First-principles data

rhombohedral Rb₃MnIn₃Br₈ (space group No. 166) / r2SCAN+U+rVV10 / effective mass of electrons 0.64 m0
Ca2PbTeO6 (space group R3) / r2SCAN meta-GGA / effective mass of electrons 0.92 m0
monoclinic C₁₅H₁₈O₃ (space group No. 5) / r2SCAN+rVV10 / effective mass of electrons 3.70 m0
rhombohedral sodium metaborate (NaBO₂) (space group No. 167) / r2SCAN meta-GGA / effective mass of electrons 0.55 m0
Na2TlVCl6 (space group P1) / r2SCAN+U+rVV10 / effective mass of electrons 8.50 m0
rhombohedral Mg₂MnHfO₆ (space group No. 146) / r2SCAN+U / effective mass of electrons 1.70 m0
monoclinic SrGaPaO₅ (space group No. 15) / r2SCAN meta-GGA / effective mass of electrons 47.00 m0
TlIn2NpBr6 (space group R3) / r2SCAN+rVV10 / effective mass of electrons 31.00 m0
CaY4S7 (space group Cm) / r2SCAN meta-GGA / effective mass of electrons 0.65 m0
monoclinic uranium(V) oxide (U₂O₅) (space group No. 15) / r2SCAN+U / effective mass of electrons 2.90 m0
rhombohedral NaHfAsSe (space group No. 160) / r2SCAN meta-GGA / effective mass of electrons 0.55 m0
monoclinic Ba₂Mn₂As₂O (space group No. 12) / r2SCAN meta-GGA / effective mass of electrons 0.77 m0
cubic Cs₂MnPdBr₆ (space group No. 225) / r2SCAN+U+rVV10 / effective mass of electrons 0.40 m0
monoclinic Ag₂MgCoF₆ (space group No. 14) / r2SCAN+U / effective mass of electrons 0.49 m0
cubic zirconium tungstate (space group No. 198) / r2SCAN meta-GGA / effective mass of electrons 3.20 m0
triclinic Sn(PO₄)(OH) (space group No. 2) / r2SCAN meta-GGA / effective mass of electrons 0.55 m0
Ac3MoN5 (space group I4/mcm) / r2SCAN meta-GGA / effective mass of electrons 1.10 m0
monoclinic Na₃Zn₂SbO₆ (space group No. 12) / r2SCAN meta-GGA / effective mass of electrons 0.35 m0
CsHgGeSe3 (space group C2/m) / r2SCAN+rVV10 / effective mass of electrons 0.48 m0
TaHSeS (space group R3m) / r2SCAN+rVV10 / effective mass of electrons 0.64 m0
tetragonal Ba₄SnAs₄ (space group No. 137) / r2SCAN+rVV10 / effective mass of electrons 0.73 m0
monoclinic Zn₃(PO₄)₂·H₂O (space group No. 14) / r2SCAN meta-GGA / effective mass of electrons 0.46 m0
tetragonal LiCmMo₂O₈ (space group No. 82) / r2SCAN meta-GGA / effective mass of electrons 2.50 m0
monoclinic Rb₃OF (space group No. 15) / r2SCAN+rVV10 / effective mass of electrons 0.53 m0